| Crystal | Symmetry | Case | Method | Remark | Result |
|---|---|---|---|---|---|
| atomic chlorine overlayer on the silicon-terminated (210) face of TiSi (unit cell with b < c < a) | - | lateral cell area: 0.97 nm² | rev-vdW-DF2 | - | work function for an areal density of 4.1 adsorbates per nm² 5.98 eV; layer-averaged Bader charge of the adsorbates at a surface density of 4.1 nm⁻² -0.53 e; work function for an areal density of 6.2 adsorbates per nm² 5.84 eV; layer-averaged Bader charge of the adsorbates at a surface density of 6.2 nm⁻² -0.58 e; work function for an areal density of 7.2 adsorbates per nm² 5.59 eV; layer-averaged Bader charge of the adsorbates at a surface density of 7.2 nm⁻² -0.61 e |
| an adlayer of NO on Si-terminated CoSi2(111) | - | 1.12 nm² cell | rev-vdW-DF2 | the surface itself rearranges; lies above a mixture of thinner and denser layers in rev-vdW-DF2 | work function for an areal density of 3.6 adsorbates per nm² 5.57 eV; layer-averaged Bader charge of the adsorbates at a surface density of 3.6 nm⁻² -1.83 e; work function for an areal density of 5.4 adsorbates per nm² 5.85 eV; layer-averaged Bader charge of the adsorbates at a surface density of 5.4 nm⁻² -1.73 e |
| one W atom on free-standing graphene with a 21.8° tilt boundary of pentagons and heptagons | - | where it lands, in a periodic sheet of 96 atoms | r2SCAN+rVV10 | - | work function of the atom-bearing side 4.24 eV |
| NbAs | I41md | free-standing 0.44 nm diameter [100] nanowire, 3 atoms per repeat, as NbAs2 | RPBE on rescaled r2SCAN geometries | this method missed its lab check on elements' work functions | WF 4.19 eV |
| Mo grown pseudomorphically on Fe(100) | - | 1 ML coverage | r2SCAN+rVV10 | - | work function (WF) 4.58 eV; shortest adlayer–Fe(substrate) interatomic distance, first adlayer 2.52 Å; average Bader charge of the first-layer atoms 0.05 e; size of the outermost atomic layer's Hirshfeld spin moment, per atom 0.27 μ_B; εd − EF (top layer) -0.16 eV |
| adsorbed Cl atoms on the Si-terminated IrSi(011) facet (b < a < c setting) | - | lateral cell area: 1.57 nm² | rev-vdW-DF2 | - | work function for an areal density of 6.4 adsorbates per nm² 6.00 eV; layer-averaged Bader charge of the adsorbates at a surface density of 6.4 nm⁻² -0.62 e; work function for an areal density of 7.6 adsorbates per nm² 5.96 eV; layer-averaged Bader charge of the adsorbates at a surface density of 7.6 nm⁻² -0.57 e; work function for an areal density of 8.9 adsorbates per nm² 5.97 eV; layer-averaged Bader charge of the adsorbates at a surface density of 8.9 nm⁻² -0.54 e |
| adsorbate layer of OH on Al₃Ti(110) with Al termination | - | lateral cell area: 1.4 nm² | rev-vdW-DF2 | the surface itself rearranges | work function for an areal density of 10.7 adsorbates per nm² 3.06 eV; layer-averaged Bader charge of the adsorbates at a surface density of 10.7 nm⁻² -0.91 e; work function for an areal density of 12.9 adsorbates per nm² 2.88 eV; layer-averaged Bader charge of the adsorbates at a surface density of 12.9 nm⁻² -0.90 e; work function for an areal density of 15.0 adsorbates per nm² 2.56 eV; layer-averaged Bader charge of the adsorbates at a surface density of 15.0 nm⁻² -0.90 e |
| an adlayer of OH on Si-terminated C54-TiSi2(111) | - | 1.36 nm² cell | rev-vdW-DF2 | the surface itself rearranges; at best metastable in rev-vdW-DF2; may be far too high, as forms that rebuild the surface were set aside | work function for an areal density of 15.4 adsorbates per nm² 3.77 eV; layer-averaged Bader charge of the adsorbates at a surface density of 15.4 nm⁻² -0.81 e; work function for an areal density of 17.6 adsorbates per nm² 4.03 eV; layer-averaged Bader charge of the adsorbates at a surface density of 17.6 nm⁻² -0.79 e |
| an adlayer of SiH on Mo(110) | - | 1.12 nm² cell | rev-vdW-DF2 | - | work function for an areal density of 8.0 adsorbates per nm² 4.55 eV; layer-averaged Bader charge of the adsorbates at a surface density of 8.0 nm⁻² -0.19 e; work function for an areal density of 10.7 adsorbates per nm² 4.34 eV; layer-averaged Bader charge of the adsorbates at a surface density of 10.7 nm⁻² -0.15 e; work function for an areal density of 12.5 adsorbates per nm² 4.26 eV; layer-averaged Bader charge of the adsorbates at a surface density of 12.5 nm⁻² -0.14 e |
| single Rh adatom on a free-standing pristine 1H-TaS₂ monolayer | - | adatom at its adsorption site, supercell with 48 sheet atoms | rev-vdW-DF2 | - | work function of the atom-bearing side 5.85 eV |
| pseudomorphic Re on bare TaC(100) | - | 3 monolayers | r2SCAN+rVV10 | - | work function (WF) 4.27 eV; shortest adlayer–C(substrate) interatomic distance, first adlayer 2.03 Å; average Bader charge of the first-layer atoms -0.06 e; size of the outermost atomic layer's Hirshfeld spin moment, per atom 0.00 μ_B; εd − EF (top layer) -0.93 eV |
| cobalt monoaluminide (CoAl) | Pm3̄m | substrate-free layer, 1.2 nm thick, parallel to the (110) plane, 6-atomic-layer-thick film | RPBE on rescaled PBEsol geometries | this method missed its lab check on elements' work functions | WF 4.73 eV |
| Os | P63/mmc | free-standing 0.47 nm thick (10-10) film, 4 atomic layers, both faces Os-terminated and cut 0.79 Å above the next layer | PBEsol on rescaled r2SCAN geometries | this method missed its lab check on elements' work functions | WF 5.15 eV |
| initially bare Cu(110), after adsorbing 11.2 I per nm² | - | 0.72 nm² cell | RPBE//r2SCAN+rVV10 | a rebuilt layer, which a real surface needn't reach; r2SCAN+rVV10 missed its lab check on level shifts | work function (WF) 5.31 eV; work function change relative to the unmodified surface 1.01 eV |
| H/Pd(111) with 5.1 H atoms nm⁻² adsorbed on the originally clean surface | - | A = 0.79 nm² per surface cell | rev-vdW-DF2//r2SCAN+rVV10 | its electronic state is in doubt; r2SCAN+rVV10 missed its lab check on level shifts; r2SCAN+rVV10's magnetism here may be an artefact | work function (WF) 5.58 eV; work function change relative to the unmodified surface 0.08 eV |
| an adlayer of atomic H on Ru(10-11) | - | 0.93 nm² cell | rev-vdW-DF2 | - | work function for an areal density of 17.3 adsorbates per nm² 5.32 eV; layer-averaged Bader charge of the adsorbates at a surface density of 17.3 nm⁻² -0.19 e; work function for an areal density of 22.7 adsorbates per nm² 5.20 eV; layer-averaged Bader charge of the adsorbates at a surface density of 22.7 nm⁻² -0.15 e; work function for an areal density of 23.8 adsorbates per nm² 5.10 eV; layer-averaged Bader charge of the adsorbates at a surface density of 23.8 nm⁻² -0.14 e |
| adlayer of CN on Al-terminated γ-TiAl(110) | - | lateral cell area: 1.37 nm² | rev-vdW-DF2 | the surface itself rearranges; at best metastable in rev-vdW-DF2; lies above a mixture of thinner and denser layers in rev-vdW-DF2; may be far too high, as forms that rebuild the surface were set aside | work function for an areal density of 10.2 adsorbates per nm² 5.05 eV; layer-averaged Bader charge of the adsorbates at a surface density of 10.2 nm⁻² -2.37 e; work function for an areal density of 13.9 adsorbates per nm² 6.17 eV; layer-averaged Bader charge of the adsorbates at a surface density of 13.9 nm⁻² -1.92 e |
| adlayer of MoCp on Si-terminated tetragonal MoSi2(112) | - | lateral cell area: 1.65 nm² | rev-vdW-DF2 | a forced packing, past saturation | work function for an areal density of 4.2 adsorbates per nm² 4.17 eV; layer-averaged Bader charge of the adsorbates at a surface density of 4.2 nm⁻² 0.07 e; work function for an areal density of 4.8 adsorbates per nm² 4.03 eV; layer-averaged Bader charge of the adsorbates at a surface density of 4.8 nm⁻² 0.03 e |
| W(110) (clean surface) | - | inhibitor layer of benzotriazole (bound by benzotriazole → C6H5N3*), A = 1.48 nm², θ = 0.7 molecules nm⁻² | r2SCAN+rVV10 | sensitive to the site | surface work function 4.34 eV |
| one Mg atom on free-standing graphene with a 21.8° tilt boundary of pentagons and heptagons | - | where it lands, in a periodic sheet of 96 atoms | r2SCAN+rVV10 | - | work function of the atom-bearing side 4.04 eV |
| F adatom overlayer on Hf/N-terminated HfN(100) | - | lateral cell area: 1.03 nm² | rev-vdW-DF2 | the program warned about an electronic state | work function for an areal density of 1.0 adsorbates per nm² 3.30 eV; layer-averaged Bader charge of the adsorbates at a surface density of 1.0 nm⁻² -0.74 e; work function for an areal density of 3.9 adsorbates per nm² 4.88 eV; layer-averaged Bader charge of the adsorbates at a surface density of 3.9 nm⁻² -0.71 e; work function for an areal density of 5.8 adsorbates per nm² 5.79 eV; layer-averaged Bader charge of the adsorbates at a surface density of 5.8 nm⁻² -0.68 e |
| bare TiN(100) | - | 1.78 nm² cell | r2SCAN+rVV10 | - | surface work function 2.78 eV |
| Na adatom on suspended graphene with a V4 vacancy (a C atom plus its three nearest neighbours) | - | adatom at its adsorption site, supercell with 68 sheet atoms | r2SCAN+rVV10 | - | work function of the atom-bearing side 4.23 eV |
| initially bare Al(110), after adsorbing 17.8 F per nm² | - | 0.90 nm² cell | r2SCAN+rVV10 | a rebuilt layer, which a real surface needn't reach; this method missed its lab check on level shifts | work function (WF) 3.91 eV; work function change relative to the unmodified surface -0.27 eV |
| an adlayer of CHC on Si-terminated MnP-type RhSi(011) (axes b < a < c) | - | 1.58 nm² cell | rev-vdW-DF2 | the surface itself rearranges | work function for an areal density of 6.3 adsorbates per nm² 4.22 eV; layer-averaged Bader charge of the adsorbates at a surface density of 6.3 nm⁻² -0.99 e; work function for an areal density of 10.7 adsorbates per nm² 3.77 eV; layer-averaged Bader charge of the adsorbates at a surface density of 10.7 nm⁻² -0.93 e |
| an adlayer of NH2 on Co/Si-terminated CoSi(100) | - | 1.17 nm² cell | rev-vdW-DF2 | - | work function for an areal density of 0.9 adsorbates per nm² 4.36 eV; layer-averaged Bader charge of the adsorbates at a surface density of 0.9 nm⁻² -0.65 e; work function for an areal density of 3.4 adsorbates per nm² 3.37 eV; layer-averaged Bader charge of the adsorbates at a surface density of 3.4 nm⁻² -0.68 e; work function for an areal density of 5.1 adsorbates per nm² 2.93 eV; layer-averaged Bader charge of the adsorbates at a surface density of 5.1 nm⁻² -0.69 e |
| Ir grown pseudomorphically on Al(100) | - | film thickness of 2 monolayers | r2SCAN+rVV10 | - | work function (WF) 5.89 eV; shortest adlayer–Al(substrate) interatomic distance, first adlayer 2.61 Å; size of the outermost atomic layer's Hirshfeld spin moment, per atom 0.00 μ_B; εd − EF (top layer) -1.91 eV |
| V grown pseudomorphically on Pd(111) | - | 1 ML coverage | r2SCAN+rVV10 | the slab's magnetism may be an artefact | work function (WF) 4.50 eV; shortest adlayer–Pd(substrate) interatomic distance, first adlayer 2.59 Å; average Bader charge of the first-layer atoms 0.44 e; size of the outermost atomic layer's Hirshfeld spin moment, per atom 1.59 μ_B; εd − EF (top layer) 0.35 eV |
| copper dialuminide (CuAl₂) | I4/mcm | freestanding [100]-oriented nanowire, 0.43 nm in diameter,, Al₄Cu₂ per period, 6 atoms in total | RPBE on rescaled r2SCAN geometries | this method missed its lab check on elements' work functions; partly reconstructed from the ideal cut | WF 4.26 eV |
| I/Ag(111) with 3.5 I atoms nm⁻² adsorbed on the originally clean surface | - | A = 0.86 nm² per surface cell | rev-vdW-DF2//r2SCAN+rVV10 | r2SCAN+rVV10 missed its lab check on level shifts | work function (WF) 5.04 eV; work function change relative to the unmodified surface 0.30 eV |
| an adlayer of CO on Al/Ni-terminated NiAl(110) | - | 0.94 nm² cell | rev-vdW-DF2 | - | work function for an areal density of 1.1 adsorbates per nm² 4.99 eV; layer-averaged Bader charge of the adsorbates at a surface density of 1.1 nm⁻² -0.26 e; work function for an areal density of 4.3 adsorbates per nm² 5.25 eV; layer-averaged Bader charge of the adsorbates at a surface density of 4.3 nm⁻² -0.25 e; work function for an areal density of 6.4 adsorbates per nm² 5.42 eV; layer-averaged Bader charge of the adsorbates at a surface density of 6.4 nm⁻² -0.25 e |
| coherent epitaxial W layer on clean TaC(100) | - | film thickness of 3 monolayers | r2SCAN+rVV10 | - | work function (WF) 4.28 eV; shortest adlayer–C(substrate) interatomic distance, first adlayer 2.07 Å; average Bader charge of the first-layer atoms 0.17 e; size of the outermost atomic layer's Hirshfeld spin moment, per atom 0.79 μ_B; εd − EF (top layer) 0.03 eV |